Compound & Symmetry & System & Theory & Remark & Surface formation energy [J/m2] \\
\hline
Zr3Au & P4/mmm & (110) surface, 9.0 Å film & r2SCAN+SOC & - & 1.68 \\
Mo5Ta2(001) surface & No. 139 & 11.1 Å film & SOGGA & doubtful: it includes the strain energy of another functional's geometry & 4.23 \\
Ni4YbAs2(001) surface & No. 136 & 7.4 Å film & DFT (PBEsol) & - & 1.79 \\
MoZrSi(100) surface & No. 62 & 13.9 Å film & r2SCAN meta-GGA & - & 3.00 \\
Ga2AgSc8(110) surface & No. 12 & 4.4 Å film & r2SCAN meta-GGA & - & 1.22 \\
RuB(110) surface & No. 109 & 4.0 Å film & r2SCAN meta-GGA & - & 3.20 \\
ZnAu8Hf2(001) surface & No. 71 & 12.7 Å film & DFT (PBEsol) & - & 1.59 \\
Cd2ZnSeTe2 & Cm & (010) surface, 6.6 Å film & r2SCAN meta-GGA & - & 0.32 \\
TaNbWSi6 & Fmm2 & (010) surface, 8.0 Å film & HSE06 hybrid DFT & doubtful: it includes the strain energy of another functional's geometry & 2.28 \\
Fe2EuSi2(101) surface & No. 139 & 3.6 Å film & HSE06 hybrid DFT & doubtful: it includes the strain energy of another functional's geometry & 1.33 \\
Ag2Te3(001) surface & No. 71 & 14.9 Å film & HSE06 hybrid DFT & doubtful: it includes the strain energy of another functional's geometry & 0.24 \\
Li2TiN2 & P-3m1 & (11-20) surface, 6.1 Å film & r2SCAN meta-GGA & - & 1.51 \\
Y3Pt2Ni & P4/mmm & (101) surface, 13.0 Å film & HISS & doubtful: it includes the strain energy of another functional's geometry & 1.40 \\
W4VSi3(101) surface & No. 140 & 10.7 Å film & DFT (PBEsol) & - & 2.71 \\
V3C2(010) surface & No. 63 & 18.6 Å film & r2SCAN meta-GGA & - & 3.95 \\
CuCsBr3(100) surface & No. 139 & 7.3 Å film & r2SCAN+SOC & doubtful: it includes the strain energy of another functional's geometry & 0.14 \\
RhSrGe3(100) surface & No. 107 & 6.6 Å film & r2SCAN+SOC & doubtful: it includes the strain energy of another functional's geometry & 0.90 \\
ordered PbSe0.4Te0.6(11-20) surface & No. 166 & 8.9 Å film & r2SCAN meta-GGA & - & 0.27 \\
rock-salt AgBr(001) surface & - & 14.2 Å film & DFT (PBEsol) & - & 0.19 \\
SrAuAg & Pnma & (110) surface, 7.9 Å film & SG4 & doubtful: it includes the strain energy of another functional's geometry & 0.89 \\
Zn2AuMg(100) surface & No. 119 & 6.1 Å film & rev-vdW-DF2 & doubtful: it includes the strain energy of another functional's geometry & 1.02 \\
AlCdSbS(11-20) surface & No. 160 & 10.6 Å film & rev-vdW-DF2 & doubtful: it includes the strain energy of another functional's geometry & 0.53 \\
TiBaF6(11-20) surface & No. 166 & 7.4 Å film & HSE06 hybrid DFT & - & 0.16 \\
Ag4Au(001) surface & No. 139 & 10.3 Å film & EAM (force field) & - & 0.96 \\